1. ordered W₀.₅Mo₀.₅Se₂ (No. 59), +1% biaxial strain in the (010) plane: GFN1-xTB (tight binding) volume 19.7 Å³/atom